formula	case	theory	remark	E_slab+ads − E_slab − E_ads,free [eV]
Pt(MeCp)Me3 adsorbed on hydroxylated anatase TiO2(001), with 4.7 terminal OH per nm²	non-dissociative adsorption, θ = 0.78 nm⁻²	ωB97M-V//r2SCAN+rVV10	not checked against measurements; the real surface's reconstruction is left out	-0.80